First-principles data

Q: What does HSE06 (partly with r²SCAN force constants) + T-matrix and Boltzmann transport give for an In substitutional on Si in 3C-SiC (defect charge -1, concentration 1e20 cm⁻³, carrier-phonon scattering not included) (remark: the same calculation in r2SCAN missed its lab check on dopants that give free carriers; the defect's scattering is probably a little low; from a small supercell, whose images affect the defect strongly)?
A: The average inverse relaxation time for phonon-defect scattering at 2 THz (force-constant change ΔK only) is 0.028 ns⁻¹, the average inverse relaxation time for phonon-defect scattering at 3 THz (force-constant change ΔK only) is 0.16 ns⁻¹, the average inverse relaxation time for phonon-defect scattering at 4 THz (force-constant change ΔK only) is 0.70 ns⁻¹, the average inverse relaxation time for phonon-defect scattering at 6 THz (force-constant change ΔK only) is 11 ns⁻¹, the average inverse relaxation time for phonon-defect scattering at 8 THz (force-constant change ΔK only) is 87 ns⁻¹ and the average inverse relaxation time for phonon-defect scattering at 12 THz (force-constant change ΔK only) is 38 ns⁻¹.